Simulation summary

compound & space group & case & theory & result \\
\hline
intermetallic Lu$_4$ZrTl$_3$ & I4/mcm & - & DFT-r2SCAN & bulk modulus K 73 GPa \\
lithium protactinium oxide (Li$_7$PaO$_6$) & R3 & NSP calculation & DFT-r2SCAN & ρ 4.31 g/cc; cohesive energy of the solid 4.95 eV/atom \\
Ba2FeO4 & P21/c & double counting: following, kelvin: 600 & PBEsol+DMFT at 600 K & proportion of states on the magnetic ions at that gap's poorer edge 41 % \\
strontium uranium titanium oxide (SrUTi$_2$O$_6$) & C2 & - & DFT-r2SCAN & ΔE$_f$ -3.35 eV/atom \\